Within Boltzmann equation in PET-MAD, on a structure that the potential relaxed and DFT didn't, with Cu's mass set to 35.2, Cu2SrLi2N2 in I4_1/amd, no. 141 (temperature: 300, mass of: Cu, mass: 35.2) is found to have a MLIP-BTE ⟨κl⟩ at room temperature with one element assigned a different mass of 9.38 W/m-K, a κL along the highest-κL direction with one element's mass modified (BTE, MLIP, 300 K) of 12.74 W/m-K, a phonon thermal conductivity κph in the lowest-κ direction at room temperature, from the Boltzmann equation with an ML potential and a modified mass for one element of 2.65 W/m-K, a ratio of maximum to minimum directional lattice thermal conductivity at room temperature from the Boltzmann transport equation with a machine learning potential and a modified atomic mass for one element of 4.81, an average isotopically pure lattice thermal conductivity at room temperature (BTE, machine-learning potential, atomic mass of one element changed) of 9.69 W/m-K and a MLIP-BTE average phonon linewidth normalized by frequency at room temperature with mass substitution on one element of 2.1 %.
Within Boltzmann equation in PET-MAD, on a structure that the potential relaxed and DFT didn't, with Ba's mass set to 40, Ba2Pt3O8 in R-3m (temperature: 300, mass of: Ba, mass: 40.0) is found to have a MLIP-BTE ⟨κl⟩ at room temperature with one element assigned a different mass of 13.25 W/m-K, a κL along the highest-κL direction with one element's mass modified (BTE, MLIP, 300 K) of 15.44 W/m-K, a phonon thermal conductivity κph in the lowest-κ direction at room temperature, from the Boltzmann equation with an ML potential and a modified mass for one element of 8.87 W/m-K, a ratio of maximum to minimum directional lattice thermal conductivity at room temperature from the Boltzmann transport equation with a machine learning potential and a modified atomic mass for one element of 1.74, an average isotopically pure lattice thermal conductivity at room temperature (BTE, machine-learning potential, atomic mass of one element changed) of 13.31 W/m-K and a MLIP-BTE average phonon linewidth normalized by frequency at room temperature with mass substitution on one element of 1.0 %.
Th3Li2Sb2O4 in I4/mmm, no. 139 (temperature: 300, mass of: Sb, mass: 74.9) was studied in Boltzmann equation in PET-MAD, on a structure that the potential relaxed and DFT didn't, with Sb's mass set to 74.9, where its MLIP-BTE ⟨κl⟩ at room temperature with one element assigned a different mass equals 6.43 W/m-K, its κL along the highest-κL direction with one element's mass modified (BTE, MLIP, 300 K) equals 8.23 W/m-K, its phonon thermal conductivity κph in the lowest-κ direction at room temperature, from the Boltzmann equation with an ML potential and a modified mass for one element equals 2.82 W/m-K, its ratio of maximum to minimum directional lattice thermal conductivity at room temperature from the Boltzmann transport equation with a machine learning potential and a modified atomic mass for one element equals 2.92, its average isotopically pure lattice thermal conductivity at room temperature (BTE, machine-learning potential, atomic mass of one element changed) equals 6.62 W/m-K and its MLIP-BTE average phonon linewidth normalized by frequency at room temperature with mass substitution on one element equals 1.6 %.